DFT results

Calculations on a gain peak (mostly the O-H stretch of hydrogen-bonded OH bonded to Si) in the infrared difference spectrum (after less before, reacting groups only, field normal to the surface, 20 cm-1 line width) of the step O-H* + SiMe2(NMe2)2 → O-SiMe2(NMe2)* + HNMe2 on α-cristobalite SiO2(101) with 4.9 single silanols per nm² (1.6 nm² cell) with r²SCAN+rVV10 (remark: not checked against measurements; the product may have lower forms) yield an IR intensity gain per cell, expressed as a single line of equal peak height of 1200 km/mol.